{"compound": "tetragonal Pt3PdNi4", "space_group": "P4/mmm", "method": "DFT-r2SCAN", "interband ε_2 at 3 eV": 12, "interband ε_2 at 5 eV": 5.7}
{"compound": "tetragonal GaZn3Ag4", "space_group": "P4/mmm", "method": "DFT-r2SCAN", "interband ε_2 at 3 eV": 7.8, "interband ε_2 at 5 eV": 3.0}
{"compound": "SrCaZnAl", "space_group": "F-43m", "method": "DFT-r2SCAN", "interband ε_2 at 3 eV": 5.3, "interband ε_2 at 5 eV": 4.7}
{"compound": "tetragonal AgRh2Si", "space_group": "P4/mmm", "method": "DFT-r2SCAN", "interband ε_2 at 3 eV": 15, "interband ε_2 at 5 eV": 5.6}
{"compound": "tetragonal Ga2Ir3Ti", "space_group": "P4/mmm", "method": "DFT-r2SCAN", "interband ε_2 at 0.5 eV": 24, "interband ε_2 at 0.75 eV": 15, "interband ε_2 at 1 eV": 16, "interband ε_2 at 1.25 eV": 21, "interband ε_2 at 1.5 eV": 23, "interband ε_2 at 2 eV": 16}
{"compound": "hexagonal Ir3Rh3W2", "space_group": "P-6m2", "method": "DFT-r2SCAN", "interband ε_2 at 3 eV": 39, "interband ε_2 at 5 eV": 12}
{"compound": "tetragonal Ga2PtRhSr", "space_group": "P4/nmm", "method": "DFT-r2SCAN", "interband ε_2 at 0.5 eV": 61, "interband ε_2 at 0.75 eV": 37, "interband ε_2 at 1 eV": 23, "interband ε_2 at 1.25 eV": 25, "interband ε_2 at 1.5 eV": 30, "interband ε_2 at 2 eV": 20}
{"compound": "monoclinic PtSbSe4", "space_group": "C2/m", "method": "r2SCAN+rVV10", "interband ε_2 at 0.5 eV": 5.3, "interband ε_2 at 0.75 eV": 6.9, "interband ε_2 at 1 eV": 7.0, "interband ε_2 at 1.25 eV": 9.3, "interband ε_2 at 1.5 eV": 8.6, "interband ε_2 at 2 eV": 12}